Calculated properties

Compound; expt.; Functional; Remark; Result
Ag(111) on ZnO(101̄0); Ag on ZnO: Schottky barrier for electrons = 0.68 eV (298 K, vacuum-cleaved surface, photoresponse); r2SCAN+rVV10 with HSE06 band edges; -; n-type barrier height 0.382 eV
Im-3m Li(110) on I-42d CuGaSe2(101); -; r2SCAN+rVV10 with HSE06 band edges; this method failed a lab check: a barrier's change between two metals on one substrate; "n-type barrier height 0.0855 eV; p-type barrier height 1.28 eV"
tetragonal NbRu(111) on top of β-ZrMo₂O₈(201̄); -; r2SCAN+rVV10 with HSE06 band edges; this method failed a lab check: a barrier's change between two metals on one substrate; "n-type barrier height 0.373 eV; p-type barrier height 3.96 eV"
TaN(100) contact to 1L ZrSe₂; -; r2SCAN+rVV10 with HSE06 band edges; this method failed a lab check: a barrier's change between two contacts, against spectra; "n-type barrier height 0.230 eV; p-type barrier height 0.812 eV"
face-centered cubic Ac(111) on top of rhombohedral RbLuSe₂(112̄0), fit 2; -; r2SCAN+rVV10 with HSE06 band edges; this method failed a lab check: a barrier's change between two metals on one substrate; "n-type barrier height 0.296 eV; p-type barrier height 2.36 eV"
Bi(0001) on WO₃(001); -; r2SCAN+rVV10 with HSE06 band edges; -; n-type barrier height 0.393 eV
Fm-3m NdS(100) on F-43m ZnTe(100); -; r2SCAN+rVV10 with HSE06 band edges; "this method failed a lab check: a barrier's change between two metals on one substrate; 4f levels left out"; "n-type barrier height 0.787 eV; p-type barrier height 1.25 eV"
tetragonal Nb₄O₅(100) on top of cubic ZnS(110); -; r2SCAN+rVV10 with HSE06 band edges; this method failed a lab check: a barrier's change between two metals on one substrate; "n-type barrier height 1.43 eV; p-type barrier height 1.98 eV"
Al(111) on MgAl₂O₄(001); -; r2SCAN+rVV10 with HSE06 band edges; -; n-type barrier height 2.50 eV
Pt(001) on La₂O₃(0001); -; r2SCAN+rVV10 with HSE06 band edges; -; n-type barrier height 2.98 eV
face-centered cubic Ag(111) on top of hexagonal Nd₂O₃(0001); -; r2SCAN+rVV10 with HSE06 band edges; "this method failed a lab check: a barrier's change between two metals on one substrate; 4f levels left out"; "n-type barrier height 2.09 eV; p-type barrier height 3.18 eV"
NaCl-type TbAs(100) on top of cubic SrS(100); -; r2SCAN+rVV10 with HSE06 band edges; "this method failed a lab check: a barrier's change between two metals on one substrate; 4f levels left out"; "n-type barrier height 0.953 eV; p-type barrier height 2.46 eV"